Calculated properties

hexagonal BN, boron–silicon defect pair (B_N–Si_B), at the measured lattice, charge 0, spin 1/2, about Cs symmetry, nucleus: B with 2 N at 1.45 to 1.46 Å and 1 B at 1.61 Å, 1.61 Å from the atom with the most spin, mean of 2 alike by r2SCAN on HSE06 geometries => quadrupole coupling eQVzz/h of ¹¹B 4.28 MHz, net spin on the atom (in its Voronoi cell) 0.050 electrons